Simulation summary

[PBEsol] trigonal WTiCN in P-3m1, biaxially strained by +1.5% in the (0001) plane: density of states at the Fermi level = 0.664 states/eV per atom, energy relative to the unstrained cell = 6.838 meV/atom, mean in-plane stress, positive in tension = 7.228 GPa
[MACE-MPA-0 (machine-learned potential)] SnCSi2O8 in C2: shear modulus (Hill average) = 30.25 GPa, Young's modulus (Hill average) = 69.56 GPa
[PBE] LiAgIn2Se4 in I-4: calculated band gap = 0.86 eV
[HSE06+D3(BJ)] vacancy-ordered double perovskite Rb2PdI6, +3% [111] uniaxial strain: calculated smallest direct gap = 0.447 eV
[PBEsol] Nb2CN in P4/mmm, +1.5% shear strain between [110] and [001] (remark: doubtful: the differences between the cells may be largely numerical noise or rounding): density of states within about 0.2 eV of the Fermi level = 0.431 states/eV per atom
[PET-OMat-S (machine-learned potential)] monoclinic CoNiAl2 in Pm: bulk modulus = 144 GPa
[MS2] tetragonal Ba2ZrSnO6 in P4/mmm: mean electron mass = 0.32 m_e
[HSE06] Ag2ClBr in P3m1: calculated band gap = 2.47 eV
[PET-MAD-S 1.6 (machine-learned potential)] Ta2TiC3 in P-3m1: volume = 10.8 Å³/atom
[SCAN] hexagonal SiGe in P6_3/mmc: volume = 17.7 Å³/atom
[PBE+D3] In2SeS in P3m1, P3m1 order with 17% unlike pairs (remark: doubtful: it includes the strain energy of another functional's geometry): energy of formation = -0.61 eV/atom
[MS2] tetragonal Hf2Ni2Sn in P4/mbm, +0.75% [100] uniaxial strain: density of states within about 0.2 eV of the Fermi level = 0.427 states/eV per atom
[rev-vdW-DF2] monoclinic MoSn2S6 in C2/m, biaxially strained by -1.2% in the (001) plane: net moment = 0.08 μB/atom
[PBEsol] monoclinic Ti7NbN8 in C2/m, -2% [100] uniaxial strain: lattice constant a = 19.24 Å, lattice constant b = 3.002 Å, lattice constant c = 5.210 Å, density = 5.983 g/cm³, mean distance to the nearest neighbour = 2.092 Å, shortest distance from N to its first shell of neighbours = 2.069 Å
[PBEsol] Zr3HfO8 in Pmm2, +3% uniaxial strain along [001]: volume = 11.3 Å³/atom
[PBEsol] CsRbLi4I6 in C2/m: energy of formation = -1.62 eV/atom
[PET-MAD-S 1.6 (machine-learned potential)] hexagonal Li2MgPb in P6_3/mmc: bulk modulus = 29 GPa
[PET-OMAD-S (machine-learned potential)] orthorhombic ScSbSe3 in Immm, under 4 GPa pressure: volume = 22.2 Å³/atom
[PBE] orthorhombic Sr2ZnBi2 in Ibam: energy of formation = -0.70 eV/atom
[PBE] orthorhombic V6As3P in Cmc2_1: lattice constant a = 3.287 Å, lattice constant b = 13.79 Å, lattice constant c = 12.71 Å
[HSE06+D3(BJ)] orthorhombic ScTaO4 in Pnc2, -0.8% [001] uniaxial strain: calculated smallest direct gap = 5.234 eV
[PET-OMat-S (machine-learned potential)] tetragonal WMoCo6 in P4/mmm: lowest optical phonon at the zone centre (negative if imaginary) = 130.6 cm⁻¹
[MACE-MPA-0 (machine-learned potential)] rhombohedral CoNiTi2O6 in R3, +0.5% [0001] uniaxial strain: volume = 10.6 Å³/atom
[GW (G0W0@PBE)] wurtzite BeSe, biaxially strained by +3% in the (0001) plane: calculated smallest direct gap = 4.820 eV; vs measured: unstrained BeSe (zincblende, F-43m): smallest direct gap 5.5 eV (direct gap at zone centre)
[revTPSS] ZrTaTi2Si4 in Pmm2, at 9 GPa: volume = 14.5 Å³/atom
[r2SCAN] Hf2TiGeO8 in P2, -1.5% uniaxial strain along [001]: lattice constant a = 5.430 Å, lattice constant b = 5.468 Å, lattice constant c = 5.605 Å, density = 6.809 g/cm³, mean distance to the nearest neighbour = 1.930 Å, shortest distance from Hf to its first shell of neighbours = 2.032 Å
[PBEsol0] NaAgCl2 in P3m1: calculated smallest direct gap = 4.220 eV
[PBE] PbSi3C2Ge2 in Cmm2: density of states within about 0.2 eV of the Fermi level = 0.327 states/eV per atom
[r2SCAN] monoclinic HfZrV2O8 in Pm: density of states within about 0.4 eV of the Fermi level = 0.139 states/eV per atom, spin polarisation near the Fermi level = 99.39 %, largest spin moment on one atom = 1.069 μB
[SevenNet-l3i5 (machine-learned potential)] monoclinic W3GeSi5 in Cm: volume = 14.0 Å³/atom
[rSCAN] 2H-SiC, biaxially strained by -0.75% in the (0001) plane: lowest optical phonon at the zone centre (negative if imaginary) = 271.6 cm⁻¹
[vdW-DF-cx] Li7NbO6 in R3: mean electron mass = 2.60 m_e